First-principles data

Ti2FeCoSb2 (R3m), (11-20) surface, 6.2 Å film by DFT-PBEsol → computed band-gap energy 0.00 eV
CaYIr, film with its surfaces parallel to the (110) planes, slab thickness of about 7 Å by DFT-HSE06 (remark: doubtful: the gap is so narrow that the bands may be crossed or inverted) → computed band-gap energy 0.10 eV